clean m-HfO₂(001), surface Hf atom (bonded to 6 O; 0.8 Å below the adsorbate-free surface's top heavy atom) beside intact adsorbed AlMe2Cl, surface coverage 0.95 nm⁻²
functional: HSE06 ΔSCF on r2SCAN+rVV10 geometries
remark: its lab check passed, but had no case like this; the surface is metastable, as it has a lower form; a bond of the surface opens; less sure for a transition metal in a compound
EB(Hf 4f7/2) − EB(substrate Hf 4f7/2): 0.01 eV